Q: What does DFT-PBEsol give for Mn on Al's site in L12 Al3Sc (Pm-3m) (remark: not checked against measurements)?
A: The defect relaxation volume is -2.3 Å3, the m_loc (solute) is 2.6 μB, the total magnetization change on defect formation is 2.4 μB, the lower bound over defect orientations of the formation energy change per unit tensile biaxial strain in the (001) plane is 18 meV/%, the upper bound over defect orientations of the formation energy change per unit tensile biaxial strain in the (001) plane is 24 meV/% and the strain derivative of the defect formation energy for uniaxial stress along [100] (tensile strain positive), minimum over defect orientations is 5 meV/%.

Q: What does hybrid DFT (HSE06) give for a vacancy on the O sublattice neighboring a vacancy on the Hf sublattice in zircon-type HfO4Si (in its lowest form at each charge) (remark: not checked against measurements)?
A: The relaxation volume in charge state -3 with the Fermi level at the valence band maximum is 9.0 Å3 and the relaxation volume for q = -3, EF at the CBM is -2.9 Å3.

Q: What does DFT (r2SCAN) give for a native Al interstitial in cubic Al2Sc (Fd-3m) (Al-Al dumbbell on Al's site, oriented about ⟨01-1⟩)?
A: The point-defect relaxation volume from a 96-site supercell calculation is 26.1 Å3.

Task: estimate the DFT (r2SCAN) result for an O-for-N substitution neighboring a C-for-N substitution in beta-N4Si3 (in its lowest form at each charge) (remark: the pair may not be bound; not checked against measurements).
Answer: relaxation volume in charge state +2 with the Fermi level at the valence band maximum 0.8 Å3, relaxation volume for q = +2, EF at the CBM 5.4 Å3, change in formation energy per unit tensile biaxial strain in the (001) plane for charge state +2 with the Fermi level at the valence band maximum -197 meV/% and first derivative of the defect formation energy with respect to tensile strain, [100] uniaxial stress, q = +2, Fermi level pinned at the top of the valence band -57 meV/%

Q: What does hybrid DFT (HSE06) give for H in an interstitial position in α-Al2O3 (in its lowest form at each charge) (remark: not checked against measurements)?
A: The relaxation volume in charge state +1 with the Fermi level at the valence band maximum is 3.1 Å3, the relaxation volume for q = +1, EF at the CBM is 11.3 Å3, the change in formation energy per unit tensile biaxial strain in the (001) plane for charge state +1 with the Fermi level at the valence band maximum is 21 meV/%, the strain derivative of the defect formation energy for uniaxial stress along [100] (tensile strain positive), charge state +1, EF at the VBM, minimum over defect orientations is -23 meV/% and the formation energy change per unit tensile strain under [100] uniaxial stress, highest value over orientations, q = +1, EF at the valence band maximum is 30 meV/%.

Q: What does DFT (r2SCAN) give for C in an interstitial position in baddeleyite (O2Zr) (in the lowest form on its migration path) (remark: energies and stresses disagree on it; not checked against measurements)?
A: The relaxation volume in charge state -2 with the Fermi level at the valence band maximum is 13.8 Å3 and the relaxation volume for q = -2, EF at the CBM is 13.5 Å3.

Task: estimate the hybrid DFT (HSE06) result for an Al-for-Si substitution in low quartz (O2Si) (in its lowest form at each charge) (remark: not checked against measurements).
Answer: defect relaxation volume for q = 0 9.6 Å3

Q: What does DFT (r2SCAN) give for a Zr-for-Al substitution in cubic AlRu (Pm-3m)?
A: The point-defect relaxation volume from a 216-site supercell calculation is 8.9 Å3, the d_min(defect–Ru) is 2.66 Å and the QTAIM charge of the Zr defect atom is 1.59 e.

Q: What does DFT (r2SCAN) give for O in an interstitial position in cubic Ag (Fm-3m) (in the lowest form on its migration path) (remark: a doubtful electronic state; the same calculation in PBEsol missed its lab check)?
A: The defect relaxation volume is 13.4 Å3.

Task: estimate the hybrid DFT (HSE06) result for a substitutional Re atom in cubic C (Fd-3m) (in its lowest form at each charge).
Answer: relaxation volume in charge state -1 with the Fermi level at the valence band maximum 14.5 Å3, relaxation volume for q = -1, EF at the CBM 13.7 Å3, change in formation energy per unit tensile biaxial strain in the (001) plane for charge state -1 with the Fermi level at the valence band maximum -751 meV/% and first derivative of the defect formation energy with respect to tensile strain, [110] uniaxial stress, q = -1, Fermi level pinned at the top of the valence band -372 meV/%

Task: estimate the DFT (r2SCAN) result for Hf on Ir's site in fcc Ir (Fm-3m) (remark: the same calculation in PBEsol missed its lab check).
Answer: defect relaxation volume 4.7 Å3, slope of the defect formation energy versus biaxial strain in the (111) plane (tensile positive) -165 meV/% and strain coefficient of the formation energy for uniaxial stress along [100], tension positive -49 meV/%

Q: What does DFT (r2SCAN) give for a Se-for-C substitution in zinc-blende CSi (in its lowest form at each charge) (remark: not checked against measurements)?
A: The relaxation volume in charge state +2 with the Fermi level at the valence band maximum is 13.7 Å3, the relaxation volume for q = +2, EF at the CBM is 12.8 Å3, the change in formation energy per unit tensile biaxial strain in the (001) plane for charge state +2 with the Fermi level at the valence band maximum is -263 meV/% and the first derivative of the defect formation energy with respect to tensile strain, [110] uniaxial stress, q = +2, Fermi level pinned at the top of the valence band is -139 meV/%.

Task: estimate the hybrid DFT (HSE06) result for a Si-for-Hf substitution neighboring a C-for-O substitution in ferroelectric orthorhombic HfO2 (in its lowest form at each charge) (remark: not checked against measurements).
Answer: relaxation volume in charge state +2 with the Fermi level at the valence band maximum 0.8 Å3, relaxation volume for q = +2, EF at the CBM 3.7 Å3, change in formation energy per unit tensile biaxial strain in the (001) plane for charge state +2 with the Fermi level at the valence band maximum -156 meV/% and first derivative of the defect formation energy with respect to tensile strain, [100] uniaxial stress, q = +2, Fermi level pinned at the top of the valence band -217 meV/%

Task: estimate the DFT (r2SCAN) result for H in an interstitial position in hexagonal B2Ta (P6/mmm) (most stable site, H next to 2 B and 3 Ta) (remark: the real crystal is probably full of vacancies, unlike this ideal one; rough, from a coarse k-mesh).
Answer: defect relaxation volume 2.9 Å3

Q: What does hybrid DFT (HSE06) give for a N-for-O substitution neighboring a N-for-O substitution in B4 OZn (in its lowest form at each charge) (remark: not checked against measurements)?
A: The relaxation volume in charge state +2 with the Fermi level at the valence band maximum is 14.3 Å3, the relaxation volume for q = +2, EF at the CBM is 19.5 Å3, the change in formation energy per unit tensile biaxial strain in the (001) plane for charge state +2 with the Fermi level at the valence band maximum is -168 meV/%, the strain derivative of the defect formation energy for uniaxial stress along [100] (tensile strain positive), charge state +2, EF at the VBM, minimum over defect orientations is -50 meV/% and the formation energy change per unit tensile strain under [100] uniaxial stress, highest value over orientations, q = +2, EF at the valence band maximum is -45 meV/%.

Task: estimate the DFT (r2SCAN) result for a vacancy on the N sublattice neighboring a Ge-for-Ga substitution in wurtzite GaN (in its lowest form at each charge) (remark: not checked against measurements).
Answer: relaxation volume in charge state +1 with the Fermi level at the valence band maximum -0.4 Å3, relaxation volume for q = +1, EF at the CBM 5.3 Å3, change in formation energy per unit tensile biaxial strain in the (001) plane for charge state +1 with the Fermi level at the valence band maximum 96 meV/% and first derivative of the defect formation energy with respect to tensile strain, [100] uniaxial stress, q = +1, Fermi level pinned at the top of the valence band 32 meV/%

Q: What does hybrid DFT (HSE06) give for a substitutional Ta atom in diamond cubic Si (Fd-3m) (in its lowest form at each charge)?
A: The relaxation volume in charge state +1 with the Fermi level at the valence band maximum is 0.8 Å3, the relaxation volume for q = +1, EF at the CBM is -2.0 Å3, the change in formation energy per unit tensile biaxial strain in the (001) plane for charge state +1 with the Fermi level at the valence band maximum is -6 meV/%, the strain derivative of the defect formation energy for uniaxial stress along [110] (tensile strain positive), charge state +1, EF at the VBM, minimum over defect orientations is -63 meV/% and the formation energy change per unit tensile strain under [110] uniaxial stress, highest value over orientations, q = +1, EF at the valence band maximum is 57 meV/%.

Q: What does DFT-PBEsol give for a W-for-Ni substitution in fluorite-type NiSi2 (remark: not checked against measurements)?
A: The defect relaxation volume is 7.9 Å3, the slope of the defect formation energy versus biaxial strain in the (001) plane (tensile positive) is -45 meV/% and the strain coefficient of the formation energy for uniaxial stress along [100], tension positive is -13 meV/%.

Task: estimate the DFT (r2SCAN) result for Pt vacancy in PtAl2 (Fm-3m).
Answer: point-defect relaxation volume from a 192-site supercell calculation -5.0 Å3 and minimum distance between the vacant lattice site and Al 2.55 Å

Task: estimate the DFT (r2SCAN) result for a N-for-Si substitution in C54-Si2Ti (remark: not checked against measurements).
Answer: defect relaxation volume -5.1 Å3, slope of the defect formation energy versus biaxial strain in the (001) plane (tensile positive) 48 meV/% and strain coefficient of the formation energy for uniaxial stress along [100], tension positive 14 meV/%

Q: What does DD-r²SCAN give for a P-for-O substitution in rock-salt MgO (in its lowest form at each charge) (remark: not checked against measurements)?
A: The defect relaxation volume for q = 0 is 20.5 Å3.

Task: estimate the DFT (r2SCAN) result for off-center F on the Ru site in hexagonal Ru (P6_3/mmc) (remark: another form has nearly the same energy).
Answer: point-defect relaxation volume from a 216-site supercell calculation -0.1 Å3, d_min(defect–Ru) 2.26 Å, off-centre displacement of the F defect atom from its site 0.67 Å and QTAIM charge of the F defect atom -0.70 e

Task: estimate the DFT-PBEsol result for a substitutional Au atom in hexagonal close-packed Ti (remark: this method missed its lab check).
Answer: defect relaxation volume -1.3 Å3, slope of the defect formation energy versus biaxial strain in the (001) plane (tensile positive) 34 meV/% and strain coefficient of the formation energy for uniaxial stress along [100], tension positive 10 meV/%

Q: What does hybrid DFT (HSE06) give for Re on Ga's site in β-Ga2O3 (C2/m) (in its lowest form at each charge) (remark: not checked against measurements)?
A: The relaxation volume in charge state +1 with the Fermi level at the valence band maximum is 4.6 Å3 and the relaxation volume for q = +1, EF at the CBM is 12.0 Å3.